First-principles data

Compound; System; Method; Remark; Result
fcc Rh(111) leads across roughly 10 Å of liquid-quenched TaN; mean of 3 small samples, listed from the bottom up, close-packed rows parallel, the two leads twinned; r²SCAN; "this method missed its lab check; a learned potential made the glass; the film is partly ordered; it has moments that may be an artifact"; "rigid W_sep at the weakest rigid cut 3.50 J/m^2; relaxed work of separation at the weakest unrelaxed cut 3.04 J/m^2"
insertion reaction WCl5 + SiH2 → W(SiH2Cl)Cl4 in the gas phase; -; CCSD(T)//ωB97X-D3(BJ); "the same calculation in ωB97M-V missed its lab check on transition metals' reaction enthalpies; strong spin-orbit coupling is left out; the bond is only partly broken in the product"; reaction enthalpy ΔHr (298 K) -249.1 kJ/mol
aqueous [CeF6]³⁻; octahedral, doublet; ωB97M-V/SMD//B3LYP-D4 with no outer waters; -; WBI(Ce–F) 0.52
amorphous Si3N4 with 4.3 NH2 and 4.3 NH per nm²; "reaction N-H* + Hf(MeCp)2Me(OMe) → N-Hf(MeCp)2Me* + MeOH (Hf(MeCp)2Me(OMe) = methoxo(methyl)bis(methylcyclopentadienyl)hafnium) at a full inhibitor layer of acetic acid (bound by AcOH + NH2* → C2H3O2* + NH3; 4.3 per nm²), 1.16 nm² cell, gas at 10 Pa"; transition-state theory on optB88-vdW//r2SCAN+rVV10; "not checked against measurements; a spectator ligand has slipped on or left its metal; its edge-sharing tetrahedra may be unusually reactive; one patch of a glass that a learned potential made; the slab has a lower form; with estimated vibrations"; "Arrhenius activation energy Ea with the adsorbed state as initial state, T = 250 °C 2.36 eV; log10 of the rate constant from the adsorbed state in s⁻¹ at 250 °C -12.9; log10(k_−1/s⁻¹) for the reverse step at 250 °C 10.0; EA (Arrhenius) for volatile product desorption at 250 °C 0.71 eV; log10 of the desorption rate constant of the gaseous product in s⁻¹ at 250 °C 11.9; base-10 logarithm of the reactive sticking coefficient, 250 °C -22.1"
geminal-silanol-terminated α-quartz SiO2(0001) (9.7 OH nm⁻²); "etch step (*O)SiF3 + COF2(g) → *OCOF + SiF4(g) (COF2 breaking the last Si-O back bond; once the site has reacted with 1 HF), computational cell spanning 1.44 nm² in the surface plane"; RPBE//r2SCAN+rVV10; not checked against measurements; "energy of adsorption before reaction (negative = favourable) 0.21 eV; energy of reaction for infinitely separated reactants and products -0.66 eV; relative energy of the adsorbed product state (separated reactants = 0) 0.56 eV"
gaseous [CuCl]2; name: copper monochloride dimer; r2SCAN-D4//ωB97X-D3(BJ); -; vertical ionization potential 8.61 eV
wz-GaN:Sr,Ti with 12.5% Sr and 12.5% Ti as percentages of all cation sites; zero pressure, one Ga36Sr6Ti6N48 SQS; HSE; not checked against measurements; thickness-extensional coupling factor squared, k_t² 2.2 %
gaseous Cu(dmap)2; dmap: 1-dimethylamino-2-propoxide; ωB97X-D3(BJ); -; dipole moment 0.18 D